{"compound": "originally adsorbate-free Ge(100) with buckled dimer rows in p(2×2) order, with 1.6 Br nm⁻² added by adsorption", "system": "removal of one surface atom as GeBr(g), 1.28 nm² cell", "method": "r2SCAN+rVV10", "remark": "not checked against measurements; an upper bound", "removal energy (at the easiest site found, with any ligands taken from the surface) [eV]": 4.40}
{"compound": "gaseous CFCl3", "system": "name: trichlorofluoromethane", "method": "B2GP-PLYP-D3(BJ)//ωB97X-D3(BJ)", "vertical ionization energy [eV]": 11.57}
{"compound": "HfSiO4 glass", "system": "reaction Hf-O + NH3 → Hf-NH2 + H-O of one molecule with one Hf-O bond, mean over 3 typical bonds", "method": "r2SCAN+rVV10", "remark": "this method missed its lab check on reaction energies; a learned potential made the glass; the search is unsure in glasses with a metal; at some sites the attacked bond doesn't fully break", "reaction energy (from the free gas and the empty glass, negative if favourable) [eV]": 0.76}
{"compound": "monoclinic HfO2", "space_group": "P21/c", "system": "C_{O}–Zr_{Hf} complex, charge +3, at a 3-fold site of O, C1 symmetry, local vibrational mode: the highest of 2", "method": "PBEsol at r2SCAN's lattice", "remark": "its lab check passed, but had no case like this", "harmonic wavenumber [cm-1]": 1028}